Calculated properties

| formula | symmetry | system | theory | result |
|---|---|---|---|---|
| MgCNi3 | Pm-3m | -2.4% biaxial strain in the (001) plane | DFT (PBEsol) | bulk resistivity × MFP, c direction 10.34 10⁻¹⁶ Ω m²; E_strain 16.05 meV atom⁻¹; average in-plane stress (tensile positive) -10.61 GPa |
| LaRhSi3 | I4mm | - | DFT (PBEsol) | bulk resistivity × MFP, c direction 19.32 10⁻¹⁶ Ω m² |
| CsCl-type cobalt aluminide | - | +2% uniaxial strain parallel to [001] | optB86b-vdW | bulk resistivity × MFP, c direction 12.57 10⁻¹⁶ Ω m²; E_strain 3.069 meV atom⁻¹; applied uniaxial stress (σ > 0 for tension) 3.760 GPa |
| VNb2CN2 | I4/mmm, no. 139 | in the unit cell of ZrNb2CN2 | DFT (PBEsol) | bulk resistivity × MFP, c direction 44.88 10⁻¹⁶ Ω m² |
| CdZn2Sb2 | P-3m1, no. 164 | - | DFT (PBEsol) | bulk resistivity × MFP, c direction 24.20 10⁻¹⁶ Ω m² |
| rock-salt scandium arsenide | - | (001) biaxial strain, ε = +2% | DFT (r2SCAN) | bulk resistivity × MFP, c direction 54.42 10⁻¹⁶ Ω m²; E_strain 10.84 meV atom⁻¹; average in-plane stress (tensile positive) 4.018 GPa |
| ZrHfC2 | P4/mmm, no. 123 | - | DFT (PBE) | bulk resistivity × MFP, c direction 28.17 10⁻¹⁶ Ω m² |
| HfZr2CN2 | P-3m1, no. 164 | in the unit cell of HfNb2CN2 | DFT (PBEsol) | bulk resistivity × MFP, c direction 9.116 10⁻¹⁶ Ω m² |
| Be | P63/mmc | - | DFT (PBEsol) | bulk resistivity × MFP, c direction 25.00 10⁻¹⁶ Ω m² |
| RhCuAl4 | I422, no. 97 | - | DFT (PBEsol) | bulk resistivity × MFP, c direction 12.87 10⁻¹⁶ Ω m²; polycrystalline Poisson's ratio ν (Hill average) 0.366; longitudinal acoustic velocity (polycrystalline average) 5.873 km/s; isotropic aggregate VS 2.701 km/s; Debye temperature from elastic constants 368.5 K |
| ZrTa2C3 | P-3m1 | - | DFT (PBEsol) | bulk resistivity × MFP, c direction 9.707 10⁻¹⁶ Ω m² |
| AlB2-type hafnium diboride | P6/mmm, no. 191 | -0.8% uniaxial strain parallel to [0001] | DFT (r2SCAN) | bulk resistivity × MFP, c direction 24.12 10⁻¹⁶ Ω m²; E_strain 0.893 meV atom⁻¹; applied uniaxial stress (σ > 0 for tension) -3.441 GPa |
| AuAg2Ga | P-6m2, no. 187 | - | DFT (PBEsol) | bulk resistivity × MFP, c direction 13.80 10⁻¹⁶ Ω m²; polycrystalline Poisson's ratio ν (Hill average) 0.376; longitudinal acoustic velocity (polycrystalline average) 3.694 km/s; isotropic aggregate VS 1.645 km/s; Debye temperature from elastic constants 216.8 K |
| molybdenum diboride | P6/mmm, no. 191 | in the unit cell of VB2 | DFT (r2SCAN) | bulk resistivity × MFP, c direction 4.095 10⁻¹⁶ Ω m² |
| AlB2-type ZrB2 | P6/mmm | - | DFT (r2SCAN) | bulk resistivity × MFP, c direction 24.02 10⁻¹⁶ Ω m² |
| Ti2In | I4/mmm, no. 139 | - | DFT (PBEsol) | bulk resistivity × MFP, c direction 14.07 10⁻¹⁶ Ω m² |
| hexagonal close-packed titanium | - | pressurized to 3 GPa | RPBE | bulk resistivity × MFP, c direction 10.21 10⁻¹⁶ Ω m² |
| tetragonal titanium hydride | - | - | DFT (PBEsol) | bulk resistivity × MFP, c direction 14.30 10⁻¹⁶ Ω m² |
| rutile-type rhodium dioxide | - | pressurized to 3 GPa | DFT (PBEsol) | bulk resistivity × MFP, c direction 11.89 10⁻¹⁶ Ω m² |
| Pt2Al3 | P-3m1, no. 164 | pressurized to 10 GPa | DFT (r2SCAN) | bulk resistivity × MFP, c direction 27.73 10⁻¹⁶ Ω m² |
| Na2Zn | I4/mcm | on the lattice of Na2Au | DFT (r2SCAN) | bulk resistivity × MFP, c direction 8.297 10⁻¹⁶ Ω m² |
| Zn3Ga2 | R-3m, no. 166 | in the unit cell of Li3Ga2 | DFT (PBEsol) | bulk resistivity × MFP, c direction 5.506 10⁻¹⁶ Ω m² |
| hcp rhenium | - | pressurized to 7.5 GPa | DFT (r2SCAN) | bulk resistivity × MFP, c direction 4.530 10⁻¹⁶ Ω m² |
| ZrTaC2 | P4/mmm, no. 123 | (1,1) superlattice | DFT (PBEsol) | bulk resistivity × MFP, c direction 9.441 10⁻¹⁶ Ω m² |
| epsilon-tantalum nitride | P-62m, no. 189 | pressurized to 9 GPa | DFT (r2SCAN) | bulk resistivity × MFP, c direction 38.79 10⁻¹⁶ Ω m² |
| YPt5 | P6/mmm, no. 191 | in the unit cell of YCu5 | DFT (PBEsol) | bulk resistivity × MFP, c direction 5.358 10⁻¹⁶ Ω m² |
| D022 NbGa3 | - | (001) biaxial strain, ε = -0.75% | DFT (r2SCAN) | bulk resistivity × MFP, c direction 40.13 10⁻¹⁶ Ω m²; E_strain 1.919 meV atom⁻¹; average in-plane stress (tensile positive) -2.684 GPa |
| cubic rhenium trioxide | - | (001) biaxial strain, ε = +2.4% | DFT (PBEsol) | bulk resistivity × MFP, c direction 13.38 10⁻¹⁶ Ω m²; E_strain 30.85 meV atom⁻¹; average in-plane stress (tensile positive) 14.73 GPa |
| TiTaAg2 | P-6m2, no. 187 | in the unit cell of TiTaCu2 | DFT (PBEsol) | bulk resistivity × MFP, c direction 12.45 10⁻¹⁶ Ω m² |
| Pt2Ga3 | P-3m1, no. 164 | - | DFT (PBEsol) | bulk resistivity × MFP, c direction 24.70 10⁻¹⁶ Ω m² |
| ZrGeSb | P4/nmm, no. 129 | - | DFT (r2SCAN) | bulk resistivity × MFP, c direction 62.26 10⁻¹⁶ Ω m² |
| hcp zinc | P63/mmc, no. 194 | - | PW91 | bulk resistivity × MFP, c direction 7.588 10⁻¹⁶ Ω m² |